PBEsol run on Y2SSeH2 (P-3m1) finished: second-order elastic constant C13 = 43.79 GPa, second-order elastic constant C33 = 179.3 GPa, second-order elastic constant C44 = 74.43 GPa, Poisson's ratio (Voigt–Reuss–Hill average) = 0.191, polycrystalline longitudinal sound velocity = 6.025 km s⁻¹, shear sound speed (polycrystalline) = 3.723 km s⁻¹